Calculated properties

When tetragonal (P42/nmc) HfO2 with In on 6.25% of the cation sites and compensating vacancies on 1.56% of the O sites (clamped to the polar phase's (111) plane at 0% biaxial strain, in its own lowest orientation, one quasi-random Hf30In2O63 cell) is calculated with r2SCAN+rVV10 (remark: the tetragonal cell is distorted, and is tetragonal only on average), the effective coordination number (ECN) of In is 6.1, the mean bond length around In is 2.186 Å, the effective coordination number (ECN) of Hf is 6.7, the mean bond length around Hf is 2.135 Å, the effective coordination number (ECN) of O is 3.4 and the mean bond length around O is 2.137 Å.

We ran r2SCAN+rVV10 on polar orthorhombic Hf₀.₅Zr₀.₅O₂ (space group 29) with cation-site In at 18.8% and compensating O vacancies on 4.69% of the O sublattice (cell and ions relaxed to zero stress, single Hf₁₃Zr₁₃In₆O₆₁ SQS cell) (remark: the polar phase is strongly distorted; a more distorted form of the stress-free polar phase is lower) and found that its effective coordination number (ECN) of In is 6.3, its mean bond length around In is 2.208 Å, its effective coordination number (ECN) of Hf is 6.6, its mean bond length around Hf is 2.128 Å, its effective coordination number (ECN) of Zr is 6.4 and its mean bond length around Zr is 2.132 Å.

We ran r2SCAN+rVV10 on polar orthorhombic ZrO₂ (space group 29) with cation-site In at 6.25% and compensating O vacancies on 1.56% of the O sublattice ((001)-oriented film at 0% biaxial strain, single Zr₃₀In₂O₆₃ special quasirandom structure) and found that its effective coordination number (ECN) of In is 6.2, its mean bond length around In is 2.185 Å, its effective coordination number (ECN) of Zr is 6.7, its mean bond length around Zr is 2.144 Å, its effective coordination number (ECN) of O is 3.4 and its mean bond length around O is 2.145 Å.